DFT results

We ran B2GP-PLYP-D3(BJ)//ωB97X-D3(BJ) on the gas-phase dissociative ionization e⁻ + Pd(OH)(dmap) → Pd(OH)⁺ + dmap + 2 e⁻ (dmap: 1-dimethylamino-2-propoxo) (remark: not checked against measurements; the double hybrid and the other functionals disagree) and found that its 0 K thermochemical limit for the reaction is 12.54 eV.
When planar-constrained layered-hexagonal Al0.67Sc0.33N:As (As on 4.17% of anion sites) (stress-free, one quasi-random Al32Sc16N46As2 cell) is calculated with r²SCAN+rVV10 (remark: not checked against measurements), the E − Ewz is 148.3 meV per formula unit.
We ran TASK on r²SCAN geometries on substitutionally Si-doped MgZnO2 (Pmc21, 12.5% of Zn sites, 2.6×10²¹ cm⁻³) (ordered alloy, periodic array of neutral dopants, at the undoped r2SCAN lattice, site symmetry m, no spin-orbit coupling) (remark: not checked against measurements; the host is distorted throughout the cell; the conduction band edge is ill-defined) and found that its shift of the lowest split CBM level upon doping is -1.731 eV, its spectral weight of the lowest level formed by splitting of the conduction band edge Ec is 38 %, its ΔE of the second-lowest split CBM level (doped minus undoped) is 1.208 eV and its spectral weight of the second-lowest level of the split conduction band edge is 49 %.
When a fluorine atom occupying an oxygen lattice site paired with an aluminum atom occupying a lanthanum lattice site in hexagonal La2O3 (charge 0, spin 1/2, on the O site with 6 La at a mean 2.73 Å, about C1 symmetry, nucleus: La with 7 O at 2.41 to 2.97 Å, 3.76 Å from the atom with the most spin) is calculated with PBEsol on HSE06 geometries (remark: the cell is far too small for this state), the N↑ − N↓ in the atom's Voronoi cell is 0.107 electrons.